Simulation summary

r²SCAN predicts that Ta17Se4S3 (Pm) has a density of 13.28 g/cm³, a cohesive energy of 6.87 eV/atom and a states at Fermi level of 0.494 per eV per atom.
r²SCAN predicts that Cu$_3$Ga$_2$Ge$_5$Ni$_8$Zn (Pm, monoclinic) has a density of 8.21 g/cm³, an energy above competing phases of 40 meV/atom, a cohesive energy of 4.19 eV/atom and a states at Fermi level of 0.43 per eV per atom.
r2SCAN+rVV10 predicts that Li$_2$RbTe (R3m, rhombohedral) has a density of 2.93 g/cm³, an energy above competing phases of 167 meV/atom, a cohesive energy of 2.42 eV/atom and a states at Fermi level of 0.05 per eV per atom.
r2SCAN+rVV10 gives La3AsTe3 (Pnma) a density of 6.23 g/cm³, an energy above competing phases of 97 meV/atom and a cohesive energy of 5.10 eV/atom.
r2SCAN+rVV10 gives ZnSbO3F (Immm) a density of 6.26 g/cm³, an energy above competing phases of 1 meV/atom and a cohesive energy of 4.23 eV/atom.
r²SCAN gives In$_5$N$_8$Zn$_7$ (P3m1, trigonal) a density of 6.05 g/cm³, an energy above competing phases of 49 meV/atom and a cohesive energy of 3.04 eV/atom.
r2SCAN+rVV10 gives NaYZn2S4 (P-3m1) a density of 3.66 g/cm³, an energy above competing phases of 68 meV/atom and a cohesive energy of 4.14 eV/atom.
optB86b-vdW gives Ge$_2$S$_3$ (R$\bar{3}$, rhombohedral) a density of 3.28 g/cm³ and an energy above competing phases of 40 meV/atom.
r²SCAN gives Ag2TiAl (P4mm) a density of 7.25 g/cm³, an energy above competing phases of 38 meV/atom, a cohesive energy of 3.69 eV/atom and a states at Fermi level of 0.36 per eV per atom.
r2SCAN+rVV10 gives CrRb$_2$Se$_3$ (C2/m, monoclinic) a density of 3.89 g/cm³, an energy above competing phases of 60 meV/atom and a cohesive energy of 3.30 eV/atom.
optB86b-vdW predicts that BiNO$_4$ (P$\bar{1}$, triclinic) has a density of 5.71 g/cm³. In the lab, BiNO4 (phase not stated) shows a density of 4.93 g/cm³ (298 K).
r2SCAN+rVV10 gives GeSb$_6$ (R$\bar{3}$m, rhombohedral) a density of 6.96 g/cm³, a cohesive energy of 2.88 eV/atom and a states at Fermi level of 0.474 per eV per atom.